With r2SCAN meta-GGA, we obtain for PdRuHf₂As₂ (I-42d) a shear modulus of 54 GPa and a Young's modulus of 146 GPa.

Calculations on the (100) facet of Sn₃MgAg₂Se₄S₄ (C2/m) with r2SCAN meta-GGA yield a surface energy of 0.32 J/m².